compound  case  theory  remark  density of states within about 0.2 eV of the Fermi energy [states/eV per atom]
CrB (chromium monoboride)  (001)-oriented film, ≈7 Å thick, Cr → W substitution at the outermost Cr sites  DFT (r2SCAN)  doubtful  0.695
Sb (antimony)  (0001)-oriented film, ≈15 Å thick, Sb → Sn substitution at the outermost Sb sites  DFT (PBEsol)  -  0.694